First-principles data

1. t-ZrO2: r²SCAN elastic constant C33 301.0 GPa, elastic constant C44 27.47 GPa, Poisson's ratio (Hill average) 0.334 [expt.: Poisson's ratio 0.31 (tetragonal, TZP ceramic)]
2. hcp Ir (space group No. 194), P = 5 GPa: PBEsol (remark: without LO-TO splitting) highest zone-center phonon 221 cm-1